{"compound": "α-cristobalite SiO2(101) surface with a coverage of 4.9 F/nm²", "system": "etch step (*O)SiF3 + HF(g) + NH3(g) → *OH + NH3(g) + SiF4(g) (HF breaking the last Si-O back bond, with NH3 as the proton's relay; once the site has reacted with 2 HF), 1.63 nm² supercell", "method": "HSE06-D3(BJ)//r2SCAN+rVV10", "remark": "not checked against measurements", "reaction energy ΔE_r (free reactants → free products) [eV]": -0.16, "relative energy of the adsorbed product state (separated reactants = 0) [eV]": -1.24, "total desorption energy of the two gaseous products [eV]": 1.08}
{"compound": "otherwise clean Si(001)-2×1 with one C atom substituted at the nearest equivalent top-layer site that is not bonded to the site", "system": "reaction SiH2Cl* → SiHCl* + H* (decomposition of an adsorbed fragment; the group's H moves to a surface Si atom that is three or more bonds from its site, and its Si atom bonds to a surface C atom that is two bonds from its site) at the two atoms of one dimer (Si-SiH2Cl and Si-Cl), surface cell area 2.36 nm²", "method": "HSE06-D3(BJ)//r2SCAN+rVV10", "remark": "not checked against measurements; its electronic state is in doubt; the reference surface relaxed to a lower form", "reaction energy [eV]": -0.45}
{"compound": "LiF (100) surface", "system": "ligand transfer F* + GaCl3 → Cl* + GaFCl2, which hands Cl to a top Li atom (originally bonded to 5 F), surface unit cell of 1.18 nm²", "method": "rev-vdW-DF2//r2SCAN+rVV10", "remark": "not checked against measurements; the product has a lower form", "reaction energy ΔE = E(separated products) − E(separated reactants) [eV]": 2.17}
{"compound": "hydroxylated α-Al2O3(0001) surface (15.3 bridging OH nm⁻²)", "system": "reaction O-H* + (O)2BCl* → (O)3B* + HCl (later ligand exchange; following O-H* + BCl3 → O-BCl2* + HCl and then O-H* + O-BCl2* → (O)2BCl* + HCl; the grafted B is bonded to two O and one OH of the surface), surface cell area 1.37 nm²", "method": "HSE06-D3(BJ)//r2SCAN+rVV10", "remark": "not checked against measurements", "reaction energy ΔE_r to the isolated products [eV]": 0.43, "ΔE_rxn (adsorbed products, before desorption) [eV]": -0.12, "desorption energy E_des (gaseous product) [eV]": 0.55}